DFT results

Σ3 (111)[1-10] symmetric tilt CSL boundary in CsCl-type RhAl with Rh substituted by Ni, most favorable segregation site, 1 solute per 0.61 nm² / r2SCAN / minimum Ni-Al distance from the solute 2.45 Å / minimum Ni-Rh distance from the solute 2.92 Å / volume of the Voronoi polyhedron around the Ni solute 13.9 Å3
substitutional Ni at the Al site of the Σ5 (310)[001] symmetric tilt grain boundary in CsCl-type RuAl, most favorable segregation site, 1 solute per 0.84 nm² / r2SCAN / minimum Ni-Al distance from the solute 2.35 Å / minimum Ni-Ru distance from the solute 2.58 Å / Bader charge of the Ni solute -0.39 e / m_Hirshfeld of the Ni solute 0.46 μ_B / volume of the Voronoi polyhedron around the Ni solute 14.9 Å3